Compound; Symmetry; Case; Theory; Remark; Result
tetragonal intermetallic LaCu2GaSn; #129; neutral Cu-on-La antisite (CuLa), supercell of 30 atoms; DFT (PBEsol); -; average DOS within approximately ±0.4 eV of the Fermi level 0.451 states/eV per atom
Pt6Ga8Si; R-3; neutral Ga vacancy (11-fold site), 30-atom cell; DFT (PBEsol); -; average DOS within approximately ±0.4 eV of the Fermi level 0.248 states/eV per atom
InSb-IV; Cmcm; -; r2SCAN meta-GGA; doubtful: it relaxed to a cell whose proportions differ from the given one's by over 8%; average DOS within approximately ±0.4 eV of the Fermi level 0.386 states/eV per atom
hexagonal scandium gallium arsenide (Sc10Ga3As3); #189; -; rMS-RPBEl; -; average DOS within approximately ±0.4 eV of the Fermi level 0.667 states/eV per atom
Hf2Fe2IrRhAlIn; I212121; -; N12; -; "average DOS within approximately ±0.4 eV of the Fermi level 0.322 states/eV per atom; enthalpy of mixing ΔH_mix from the P-4m2 end members Hf2Fe2IrRhAl2 and Hf2Fe2IrRhIn2 7.017 meV/atom"
hexagonal scandium rhodium aluminum silicide (Sc3RhAl3Si2); #189; Sn atom occupying an Al lattice site (SnAl), 1 in every 9 substituted; r2SCAN meta-GGA; -; average DOS within approximately ±0.4 eV of the Fermi level 0.359 states/eV per atom
orthorhombic intermetallic Y2LuSc3Pd6; #71; -; DFT (PBEsol); -; "average DOS within approximately ±0.4 eV of the Fermi level 0.681 states/eV per atom; frequency of the highest optical mode at Γ in the computed cell 218.9 cm^-1; enthalpy of mixing ΔH_mix from the Fm-3m end members YScPd2 and LuScPd2 0.198 meV/atom"
tetragonal intermetallic SrMgHfPt2; #119; -; DFT-LDA; -; average DOS within approximately ±0.4 eV of the Fermi level 0.681 states/eV per atom
triclinic Ti6Cr2C3N5; #1; neutral vacant C site (VC) (site 1 of 3), supercell of 32 atoms; vdW-DF2; -; "average DOS within approximately ±0.4 eV of the Fermi level 0.412 states/eV per atom; spin polarization near EF -6.98 %; total spin magnetic moment of the cell 7.215 μ_B; maximum local spin moment 2.050 μ_B"
monoclinic magnesium niobium oxide (MgNb3O8); #8; -; HSE06 hybrid DFT; -; average DOS within approximately ±0.4 eV of the Fermi level 0.103 states/eV per atom
tetragonal intermetallic Ti4PdZn; #123; -; WC; -; average DOS within approximately ±0.4 eV of the Fermi level 0.779 states/eV per atom
orthorhombic titanium tantalum nickel silicide (TiTaNi2Si4); #25; -; r2SCAN meta-GGA; -; "average DOS within approximately ±0.4 eV of the Fermi level 0.582 states/eV per atom; shear modulus (VRH average) 78.76 GPa; Hill-averaged Young's modulus 203.8 GPa; Poisson's ratio (Hill) 0.294; longitudinal wave speed cL in a polycrystal 6.139 km s⁻¹; vt (polycrystal) 3.316 km s⁻¹"
hexagonal intermetallic KAg2; #194; Hf atom occupying a K lattice site (HfK), 1 in every 12 substituted; r2SCAN+D3(BJ)-ATM+SOC; -; average DOS within approximately ±0.4 eV of the Fermi level 0.368 states/eV per atom
monoclinic intermetallic Sc3Zn7Ga2; #12; Ge atom occupying a Ga lattice site (GeGa), 1 in every 6 substituted; vdW-DF2; -; average DOS within approximately ±0.4 eV of the Fermi level 0.642 states/eV per atom
Sr5Ge2Sb; Fmmm; -; rev-vdW-DF2; -; average DOS within approximately ±0.4 eV of the Fermi level 0.341 states/eV per atom
tetragonal strontium cobalt ruthenium germanide (SrCoRuGe2); #119; Pt atom occupying a Co lattice site (PtCo), 1 in every 5 substituted; DFT-LDA; -; average DOS within approximately ±0.4 eV of the Fermi level 0.481 states/eV per atom
Rh3CuAl2; P4/mmm; neutral Rh vacancy (14-fold site), 24-atom cell; r2SCAN meta-GGA; -; average DOS within approximately ±0.4 eV of the Fermi level 0.466 states/eV per atom
tetragonal intermetallic Hf2RuZn; #123; -; r2SCAN meta-GGA; -; average DOS within approximately ±0.4 eV of the Fermi level 0.395 states/eV per atom
tetragonal intermetallic CaFeSn3; #107; neutral vacant Sn site (VSn) (2-fold site), supercell of 25 atoms; AM05; -; "average DOS within approximately ±0.4 eV of the Fermi level 0.785 states/eV per atom; spin polarization near EF -43.01 %; total spin magnetic moment of the cell 9.672 μ_B; maximum local spin moment 2.241 μ_B"
orthorhombic intermetallic Ti4Fe3Ni; #47; -; r2SCAN meta-GGA; -; average DOS within approximately ±0.4 eV of the Fermi level 0.717 states/eV per atom
NbVMoSi; Ama2; -; r2SCAN+SOC; -; average DOS within approximately ±0.4 eV of the Fermi level 0.694 states/eV per atom
Ca2Pd3Sb2; C2/m; neutral Sb vacancy, 28-atom cell; r2SCAN+SOC; -; average DOS within approximately ±0.4 eV of the Fermi level 0.377 states/eV per atom
tetragonal intermetallic Mg2CuAl; #99; -; rMS-RPBEl; -; average DOS within approximately ±0.4 eV of the Fermi level 0.344 states/eV per atom
hexagonal intermetallic BaMg6Au4; #187; -; r2SCAN+D4; -; average DOS within approximately ±0.4 eV of the Fermi level 0.465 states/eV per atom
orthorhombic intermetallic In13Bi3; #38; neutral vacant Bi site (VBi) (next to 2 Bi and 10 In), supercell of 32 atoms; HISS; -; average DOS within approximately ±0.4 eV of the Fermi level 0.398 states/eV per atom
tetragonal intermetallic Ti2Ag; #139; Na atom occupying an Ag lattice site (NaAg), 11.1% Na doping; r2SCAN+SOC; -; average DOS within approximately ±0.4 eV of the Fermi level 0.787 states/eV per atom
trigonal lanthanum bismuth sulfide (La3Bi2S); #164; P atom occupying a S lattice site (PS), 1 in every 4 substituted; SOGGA; -; average DOS within approximately ±0.4 eV of the Fermi level 0.351 states/eV per atom
monoclinic cobalt indium oxide (Co3In2O8); #12; neutral interstitial In (In_i), supercell of 26 atoms; r2SCAN meta-GGA; doubtful: a label or description may not fit the structure that was computed; "average DOS within approximately ±0.4 eV of the Fermi level 0.261 states/eV per atom; spin polarization near EF -9.47 %; total spin magnetic moment of the cell 3 μ_B; maximum local spin moment 1.608 μ_B"
monoclinic TaPtSe3Te; #8; Nb atom occupying a Ta lattice site (NbTa), 16.7% Nb doping; optB88-vdW; -; average DOS within approximately ±0.4 eV of the Fermi level 0.487 states/eV per atom
rhombohedral barium palladium nitride (Ba6PdN); #148; C atom occupying a N lattice site (CN), 1 in every 4 substituted; HSE06 hybrid DFT; -; average DOS within approximately ±0.4 eV of the Fermi level 0.806 states/eV per atom
TiTaNb3C4; Cm; -; HSE06 hybrid DFT; -; average DOS within approximately ±0.4 eV of the Fermi level 0.314 states/eV per atom
HfPd14Al; P4/mmm; -; r2SCAN meta-GGA; -; average DOS within approximately ±0.4 eV of the Fermi level 0.910 states/eV per atom